First-principles data

r2SCAN+rVV10 run on ordered Al0.5In0.5Se2 (C2/m) (remark: doubtful: the cell and its end members may not have kept one structure) finished: energy of mixing from InSe2 and AlSe2 in the C2/m structure = 20.81 meV/atom